Computed values

With PET-OMAD-S (machine-learned potential), we obtain for RbLa2TlSe4 (space group P-6m2) a shear modulus (Hill average) of 12.73 GPa, a Young's modulus (Hill average) of 33.87 GPa, an elastic constant C11 of 45.69 GPa, an elastic constant C12 of 29.94 GPa, an elastic constant C13 of 23.93 GPa and an elastic constant C33 of 52.45 GPa.

Calculations on AlSF (space group P-1, no. 2) with rev-vdW-DF2 yield a shear modulus (Hill average) of 17.91 GPa, a Young's modulus (Hill average) of 44.96 GPa and a Poisson's ratio (Hill average) of 0.255.

With MACE-MPA-0 (machine-learned potential), we obtain for GaNi6Co (space group P4/mmm, no. 123) a shear modulus (Hill average) of 90.56 GPa, a Young's modulus (Hill average) of 235.1 GPa, an elastic constant C11 of 275.2 GPa, an elastic constant C12 of 155.2 GPa, an elastic constant C13 of 156.5 GPa and an elastic constant C33 of 260.3 GPa.

Calculations on MgSn2Pb2Se5 (space group R3m, no. 160) with PET-OMat-S (machine-learned potential) yield a shear modulus (Hill average) of 22.99 GPa, a Young's modulus (Hill average) of 59.33 GPa, an elastic constant C11 of 70.54 GPa, an elastic constant C12 of 28.73 GPa, an elastic constant C13 of 38.33 GPa and an elastic constant C33 of 74.26 GPa.

Calculations on Cs2KPb2Cl8 (space group P-1) with PET-MAD-S 1.6 (machine-learned potential) yield a shear modulus (Hill average) of 5.38 GPa, a Young's modulus (Hill average) of 13.45 GPa, a Poisson's ratio (Hill average) of 0.251, a longitudinal speed of sound in a polycrystal of 2.441 km/s, a transverse speed of sound in a polycrystal of 1.408 km/s and an elastic Debye temperature of 128.8 K.

With PET-OMat-S (machine-learned potential), we obtain for FeCr5 (space group Cmmm, no. 65) a shear modulus (Hill average) of 105.1 GPa, a Young's modulus (Hill average) of 265.1 GPa, a Poisson's ratio (Hill average) of 0.261, a longitudinal speed of sound in a polycrystal of 6.533 km/s, a transverse speed of sound in a polycrystal of 3.715 km/s and an elastic Debye temperature of 545.0 K.

Calculations on ordered Ba0.5Ca0.5Se0.5Te0.5 (space group Cm, no. 8) with PET-OMAD-S+D3(BJ) (machine-learned potential) yield a shear modulus (Hill average) of 24.63 GPa, a Young's modulus (Hill average) of 62.07 GPa, a highest zone-centre vibration of the computed cell of 229.5 cm⁻¹, an energy relative to the R3m order of 13.18 meV/atom, a Poisson's ratio (Hill average) of 0.260 and a longitudinal speed of sound in a polycrystal of 3.885 km/s.

Calculations on Hf2LaKO6 (space group P4/mmm, no. 123) (same cell size and shape as KLaTi2O6) with MACE-MPA-0 (machine-learned potential) yield a shear modulus (Hill average) of 112.1 GPa, a Young's modulus (Hill average) of 299.1 GPa, an elastic constant C11 of 518.0 GPa, an elastic constant C12 of 163.1 GPa, an elastic constant C13 of 190.6 GPa and an elastic constant C33 of 585.4 GPa.

With SevenNet-l3i5 (machine-learned potential), we obtain for BiPd6Ca (space group Cmmm, no. 65) (chemically ordered, Cmmm) a shear modulus (Hill average) of 37.58 GPa, a Young's modulus (Hill average) of 101.7 GPa, a highest zone-centre vibration of the computed cell of 202.8 cm⁻¹, an energy relative to the P4/mmm order of 9.972 meV/atom, a Poisson's ratio (Hill average) of 0.353 and a longitudinal speed of sound in a polycrystal of 3.983 km/s.

Calculations on SnSi8C (space group R3m, no. 160) with PET-MAD-S 1.6 (machine-learned potential) yield a shear modulus (Hill average) of 47.79 GPa, a Young's modulus (Hill average) of 121.4 GPa, an elastic constant C11 of 142.5 GPa, an elastic constant C12 of 55.18 GPa, an elastic constant C13 of 50.39 GPa and an elastic constant C33 of 203.8 GPa.

Calculations on ZnNiRhMn (space group Pmmm, no. 47) with PBEsol yield a shear modulus (Hill average) of 72.25 GPa, a Young's modulus (Hill average) of 192.2 GPa, a Poisson's ratio (Hill average) of 0.330, a longitudinal speed of sound in a polycrystal of 5.508 km/s, a transverse speed of sound in a polycrystal of 2.774 km/s and an elastic Debye temperature of 399.4 K.

With MACE-MPA-0 (machine-learned potential), we obtain for PdCo2Fe3 (space group P-3m1, no. 164) a shear modulus (Hill average) of 67.47 GPa, a Young's modulus (Hill average) of 181.0 GPa, an elastic constant C11 of 317.7 GPa, an elastic constant C12 of 142.4 GPa, an elastic constant C13 of 112.2 GPa and an elastic constant C33 of 342.6 GPa.

Calculations on ordered PtCoGe0.5Si1.5 (space group Pm, no. 6) with MACE-MPA-0 (machine-learned potential) yield a shear modulus (Hill average) of 79.81 GPa, a Young's modulus (Hill average) of 208.2 GPa, a Poisson's ratio (Hill average) of 0.304, a longitudinal speed of sound in a polycrystal of 5.329 km/s, a transverse speed of sound in a polycrystal of 2.828 km/s and an elastic Debye temperature of 392.0 K.

Calculations on ordered InAs0.5P0.5 (space group Imm2, no. 44) with PET-OMAD-S (machine-learned potential) yield a shear modulus (Hill average) of 31.01 GPa, a Young's modulus (Hill average) of 80.92 GPa, a highest zone-centre vibration of the computed cell of 244.0 cm⁻¹, an energy relative to the P4/nmm order of 2.227 meV/atom, a Poisson's ratio (Hill average) of 0.305 and a longitudinal speed of sound in a polycrystal of 4.127 km/s.

Calculations on AlHgSbSe (space group R3m, no. 160) with PET-OMat-S (machine-learned potential) yield a shear modulus (Hill average) of 20.38 GPa, a Young's modulus (Hill average) of 52.61 GPa, an elastic constant C11 of 69.08 GPa, an elastic constant C12 of 26.40 GPa, an elastic constant C13 of 25.26 GPa and an elastic constant C33 of 86.37 GPa.

With PET-MAD-S 1.6+D3(BJ) (machine-learned potential), we obtain for C5H5FIN (space group P21/m) (remark: doubtful: it relaxed to a cell whose proportions differ from the given one's by over 8%) a shear modulus (Hill average) of 2.69 GPa, a Young's modulus (Hill average) of 7.37 GPa and a Poisson's ratio (Hill average) of 0.372.